At the transition-state theory on rev-vdW-DF2//r2SCAN+rVV10 level, the reaction Mo(cht)(CO)3 → Mo(cht)(CO)3* (between the inhibitors; Mo(cht)(CO)3 = tricarbonyl(cycloheptatriene)molybdenum) at a full inhibitor layer of bis(dimethylamino)dimethylsilane (bound by SiMe2(NMe2)2 → SiC4H12N* + C2H6N*; 1.3 per nm²) on bare tungsten(110) (surface cell area 1.48 nm², p = 10 Pa) (remark: not checked against measurements; from a constrained structure, not a true saddle; the inhibitors move aside, over an unknown barrier; the top may be a constrained point on the way into the layer; with estimated vibrations) shows a log10 of the rate constant from the adsorbed state in s⁻¹ at 250 °C of -6.5.
According to r2SCAN+rVV10, Mo(CO)6 adsorbed on a full inhibitor layer of bis(dimethylamino)dimethylsilane (bound by SiMe2(NMe2)2 + H* → SiC4H12N* + C2H7N; 2.1 per nm²), less one molecule per cell, on amorphous SiO2 with 4.1 OH per nm² (1.45 nm² cell) (remark: not checked against measurements; one patch of a glass that a learned potential made; the reference layer relaxed to a lower form; the slab has a lower form) has a molecular E_ads, negative for exothermic adsorption of -0.59 eV.
At the RPBE ΔSCF on r2SCAN+rVV10 geometries level, a C atom (in CH3Si; bonded to 3 H and Si) of reacted SiMeCl3 (split into CH3Si (on Al and Ru) and 3 × Cl (on Al and Ru)) on bare RuAl(110) surface (surface coverage 1.00 nm⁻²) (remark: not checked against measurements; other products may be lower) shows a core-level C 1s binding-energy shift (relative to C bonded to 3 H and Si in gaseous SiMeCl3, after adding the adsorbate-free surface's work function) of -1.91 eV.
At the r2SCAN+rVV10 level, ZrBr4 adsorbed on bare Cu(111) (coverage 1.14 per nm², intact) (remark: this method missed its lab check) shows an E_ads (negative for stable adsorption) of -1.98 eV.
According to optB88-vdW//rev-vdW-DF2, CH3NCNCH3 adsorbed on the Si-terminated CoSi2(111) surface precovered with 16.1 Si atoms/nm² (periodic surface cell of 1.12 square nanometres) (remark: the same calculation in rev-vdW-DF2 missed its lab check on clean surfaces) has an adsorption energy (negative values indicate binding) of -1.69 eV and an adsorption energy penalty vs. the clean surface (positive = weaker binding) of 0.71 eV.
According to ωB97M-V//ωB97X-D3(BJ), gaseous PbCl3⁺ (cation of: lead trichloride) has a ground-state multiplicity of 1.
According to r2SCAN, Nb_Ni at the (110) APB in NiAl (Pm-3m) (shift vector 1/2[1-11], laterally offset from the ideal fault structure) has a dNN(Nb), site closest to fault plane of 2.566 angstrom, a Bader charge on Nb in the bulk-like region far from the fault of -1.24 e, a dNN(Nb) far from the fault of 2.59 angstrom and a defect relaxation volume away from the fault, in the bulk-like region of 12.1 Å^3.
At the RPBE//r2SCAN+rVV10 level, the reaction PH3(g) → PH2* + H* (dissociative adsorption) at the two atoms of one dimer (bare Ge and bare Ge) on clean Si0.5Ge0.5(001)-(2×1) strained to Si (−2.0%) (2.36 nm² simulation cell) (remark: r2SCAN+rVV10 missed its lab check on barriers; one random arrangement of the alloy) shows a TS energy vs. separated reactants of 0.54 eV and a reverse barrier of 1.34 eV.
At the transition-state theory on r2SCAN+rVV10 level, the reaction [C4H9S]* + Ru(C6H6)(chd) → [C4H9S]Ru(C6H6)* + chd (Ru(C6H6)(chd) = (benzene)(1,3-cyclohexadiene)ruthenium) at a full inhibitor layer of butanethiol (bound by BuSH → C4H9S* + ½ H2; 5.7 per nm²), less one molecule per cell, on bare ruthenium(0001) (surface cell area 1.57 nm², p = 10 Pa) (remark: not checked against measurements; from a constrained structure, not a true saddle; the final products' energy is unknown; with estimated vibrations) shows a lg(r_net / s⁻¹) per site, competing pathways excluded, T = 150 °C of -39.5, a lg(r_net / s⁻¹) per site, competing pathways excluded, T = 250 °C of -32.2 and a lg(r_net / s⁻¹) per site, competing pathways excluded, T = 350 °C of -27.2.
At the r2SCAN+rVV10 level, a single Co adatom on Mo(110) under 3% of biaxial tension (remark: this method missed its lab check on metal adatoms; functionals disagree on its spin) shows an Ead, free-atom reference (negative for exothermic adsorption) of -4.267 eV.
At the LAK on r2SCAN geometries level, an In atom (bonded to 5 O; 2.68 Å from the defect) at interstitial H (charge -1; as a hydroxyl; nearest metals Zn at 2.4 Å, Ga at 2.4 Å, Zn at 2.5 Å, In at 2.7 Å and In at 2.8 Å) in non-crystalline InGaZnO4 (remark: such values missed their lab check, which had only other elements; a learned potential made the glass; metals trap two of the electrons, and in HSE06 such forms are almost never as stable as charge +1) shows a ¹¹⁵In nuclear quadrupole coupling constant (C_Q) of -329 MHz.
According to scalar-relativistic r2SCAN, the scandium–selenium neutral-atom pair in isolation (lowest electronic state found, positive when Se carries the partial positive charge) has an electric dipole moment at an internuclear distance of 2 Å of -4.50 D.
According to r2SCAN, P substituting for Cu at the coincidence interface of Al-terminated θ-CuAl2(001) with TiN(001) (most favorable segregation site, 1 solute per 0.72 nm², supercell with 1:4 surface cells, rotation angle 0°, in-plane strains in TiN of 0.3% and 0.3%) (remark: an idealized interface, with no sites tried inside the TiN) has a closest P-Al separation at the solute atom of 2.37 angstrom, a closest P-Ti separation at the solute atom of 2.80 angstrom, a closest P-Cu separation at the solute atom of 2.87 angstrom, a closest P-N separation at the solute atom of 3.11 angstrom, a q_Bader of the P solute of -2.20 e and a V_Voronoi of the P solute of 15.8 Å^3.
According to RPBE, ordered Si-for-Ge substitution (1 per 2 Ge sites) in Ge (Fd-3m) (charge-neutral GeSi cell with F-43m symmetry, sheared on the (111) plane in the [11-2] direction, remaining stresses relaxed to zero) has a true shear stress at a shear strain of 35% of 6.18 GPa.
According to rev-vdW-DF2, cyclo[CH(SiCl2)CHCHCHCH]_ads → Cp_ads + SiCl2_ads on PtSi(011) (Si termination, b < a < c) has a stretched Si-C bond length in the TS geometry (bond breaking) of 2.55 angstrom, an imaginary frequency of the transition state (magnitude, rigid slab) of 204 cm^-1, a net Bader charge on the adsorbate in the activated complex of -0.97 e and a ZPE correction to the forward barrier of -0.07 eV.
At the transition-state theory on rev-vdW-DF2//r2SCAN+rVV10 level, the reaction [C2H5O]* + Mo(NtBu)2(NMe2)2 → NMe2* + [C2H5O]Mo(NtBu)2(NMe2) (Mo(NtBu)2(NMe2)2 = bis(tert-butylimido)bis(dimethylamido)molybdenum) at a full inhibitor layer of ethanol (bound by EtOH → C2H5O* + ½ H2; 6.7 per nm²) on bare TiN(100) surface (surface cell area 1.78 nm², p = 10 Pa) (remark: not checked against measurements; from a constrained structure, not a true saddle; with estimated vibrations) shows a log10 of the rate constant from the adsorbed state in s⁻¹ at 250 °C of -40.5.
At the ωB97M-V/SMD//B3LYP-D4 level, the aqueous Si(CH2SiH3)2F-CH2SiH3 + H3O⁺ acid hydrolysis reaction (Si–C cleavage, cluster model of SiC or SiCO) (3 additional explicit water molecules, 1 M etchant, direct pathway without adduct formation) (remark: this method missed its lab check; probably too high, as the hydronium must stay beside the bond) shows a ΔG(separated reactants → reactant complex) at 25 °C of 43.2 kJ/mol, a Gibbs energy of the first transition state relative to the separated reactants (2 H transfers, 25 °C) of 171.0 kJ/mol, a ΔG(INT) vs. separated reactants (bond intact, 25 °C) of 159.8 kJ/mol and a G(product complex) − G(separated reactants) at 25 °C of -43.4 kJ/mol.
According to ωB97X-D3(BJ), gaseous P(OMe)⁺ (doublet, cation of: methoxophosphorus) has a Hirshfeld atomic charge of P of 0.72 e, a Hirshfeld charge of the OMe group of 0.28 e, a Hirshfeld atomic spin population of phosphorus of 0.86 and a sum of Hirshfeld atomic spin populations over the methoxo ligand of 0.14.
At the HSE06 level, an interstitial chromium atom in monoclinic ZrO2 (atoms exchanged with reservoirs of the pure elements) (remark: a lower state may be missing; a hybrid suits this metal reservoir poorly; not checked against measurements) shows an E_f(q = 0, EF = E_VBM) of 3.59 eV and an E_f(q = -1, EF = E_VBM) of 8.60 eV.
At the HISS level, a zirconium vacancy in ordered Hf0.5Zr0.5O2 (Pc) (total magnetic moment 0 μB for q = -2 and 1 μB for q = -3, metastable configuration at q = -3) (remark: a lower electronic state was found; one charge is never the lowest (negative U); one vibration describes it poorly; from an extrapolated curve; such barriers missed their lab check, and real ones can be far lower) shows a classical electron-capture energy barrier from the crossing of the configuration-coordinate curves, initial charge -2 of 0.14 eV and a Marcus electron-capture barrier, q = -2 of 0.01 eV.
According to HSE06 ΔSCF on r2SCAN geometries, an In atom (with a share of the trapped electrons; neighbours O at 2.15, 2.20, 2.24, 2.25 and 2.27 Å; nearest metal In at 3.13 Å; 1.78 Å from the defect) at an O vacancy (charge 0; the missing O was bonded to 3 In; nearest metals In at 1.8 Å, In at 1.8 Å, In at 2.1 Å, Ga at 3.6 Å and Zn at 3.7 Å) in amorphous In-Ga-Zn oxide (In:Ga:Zn = 3:1:2) (remark: not checked against measurements; a learned potential made the glass) has an In 3d core-level binding energy shift relative to the In average in the defect-free film of -0.10 eV.
At the ωB97X-D3(BJ) level, gaseous PhCHO⁺ (doublet, cation of: benzaldehyde) shows a distance between bonded carbon and oxygen atoms of 1.202 angstrom, a shortest carbon–hydrogen bond length of 1.094 angstrom, a longest C–H bond length of 1.112 angstrom, a minimum bond length d_min(C–C) of 1.375 angstrom and a greatest internuclear distance between two C atoms bonded to each other of 1.509 angstrom.
According to HSE06 ΔSCF, a Ge atom (bonded to 3 Si at 2.35 to 2.38 Å and 1 Ge at 2.42 Å; 3.8 Å from the defect's centre; 4.7 Å into the Si0.75Ge0.25 from the interface) at a Si vacancy (charge 0; 4.8 Å into the Si0.75Ge0.25 from the interface) in a stack of SiO2-capped Si0.75Ge0.25(001) pseudomorphically strained to silicon (remark: atoms' shifts narrowly missed their lab check; one small model of the interface; the alloy is an ordered stand-in) has a Ge 2p binding energy shift referenced to the average in the interior of defect-free Si0.75Ge0.25 of -0.12 eV.
According to transition-state theory on HSE06-D3(BJ)//r2SCAN+rVV10, the etch step *Ga + *NH + HCl(g) + H2O(g) → *Ga-Cl + *NH-H + H2O(g) (HCl splitting its H-Cl bond over Ga and NH, with H2O as the proton's relay) on OH/H-terminated GaN(10-10) (one OH per surface Ga, one H per surface N) (lateral cell size: 0.99 nm²) (remark: not checked against measurements; the products lie above the transition state) has a log10 of the rate constant in s⁻¹ for reaction from the adsorbed state at 25 °C of -18.4, a log10 of the rate constant in s⁻¹ for reaction from the adsorbed state at 250 °C of -5.8 and a log10 of the rate constant in s⁻¹ for reaction from the adsorbed state at 600 °C of 0.7.
According to harmonic transition-state theory on rev-vdW-DF2, SiCl2F_ad → SiClF_ad + Cl_ad on TiSi2(021) (C49 phase, Si termination, axes b > c > a) (remark: this method missed its lab check on barriers; the barrier may be too low, as DFT didn't follow the whole path) has a log10(k1/s⁻¹), forward step, T = 200 °C of 8.4, a log10(k1/s⁻¹), forward step, T = 300 °C of 9.1, a log10(k1/s⁻¹), forward step, T = 400 °C of 9.7 and a log10 kb (s⁻¹ per site, unit coverages) at 300 °C of 4.4.
According to r2SCAN-D4//ωB97X-D3(BJ), the gas-phase reaction WF6 + SiH(NH2)3 → WHF5 + SiF(NH2)3 (second reactant: a molecular model of a hydride on nitride; surface modeled: silicon nitride) (remark: not checked against measurements; part of the path wasn't followed, so the barrier may be higher) has an activation enthalpy ΔH‡ at 298 K for the singlet pathway from isolated reactants of 39.4 kJ/mol.
According to r2SCAN, Cl at the Rh(111)/TiN(001) coincidence interface (A = 1.00 nm² per solute, coincidence lattice of 16:11 surface meshes, azimuthal rotation 4.3°, TiN strained by 2.4% and -0.8%) (remark: not checked against measurements; an idealized interface, with no sites tried inside the TiN; the host has moments that may be an artifact) has a fracture-surface segregation energy of a solute from a substitutional site in bulk Rh to the TiN fracture surface, negative if bound of -5.35 eV.
At the PBE0-D3(BJ) level, the gas-phase reaction SiH3(vinyl) → SiH3 + vinyl (remark: not checked against measurements) shows a bond dissociation energy at 298 K (as an enthalpy) of 386.9 kJ/mol and an entropy of reaction at 298 K and 1 bar of 165 J/(mol K).
According to optB88-vdW//rev-vdW-DF2, the reaction Al(C2H5)* → Al* + C2H5* on Al/Sc-terminated Al3Sc(111) precovered with 13.8 Al per nm² (periodic surface cell of 1.16 square nanometres) (remark: this method puts whole depositions too far uphill) has a reaction energy relative to isolated adsorbed species, without coadsorbate interactions of 0.32 eV.
According to r2SCAN+rVV10, HexSH adsorbed on bare θ-TaN(0001), ending in Ta (undissociated, 1.12 molecules/nm²) (remark: the surface is metastable, as it has a lower form; at best metastable, as a reacted form is lower in r2SCAN+rVV10) has a shortest bond from adsorbate S to surface Ta of 2.45 angstrom, a largest S-H bond length change, adsorbed minus free molecule of 0.035 angstrom and a largest S-C bond length change, adsorbed minus free molecule of 0.032 angstrom.
At the ωB97M-V//ωB97X-D3(BJ) level, the gas-phase dissociative ionization e⁻ + GeMe3(SiH3) → GeMe3 + SiH3⁺ + 2 e⁻ (remark: not checked against measurements) shows a 0 K thermochemical threshold energy of 11.13 eV.
According to r2SCAN + Boltzmann transport with a constant relaxation time, YRhIn (P-62m) (cell and coordinates from the r²SCAN meta-GGA) (remark: this method missed its lab check on Hall coefficients for a constant mean free path; so anisotropic that a polycrystal's value can lie far from the mean) has an ordinary Hall effect (OHE) coefficient in a weak a-axis magnetic field at 295 K (negative for electrons) of -0.983 ×10⁻¹⁰ m³/C, a low-field ordinary Hall coefficient RH at 295 K for B ∥ c of -8.42 ×10⁻¹⁰ m³/C and an ordinary ⟨RH⟩ (295 K, B → 0, orientation average) of -3.46 ×10⁻¹⁰ m³/C.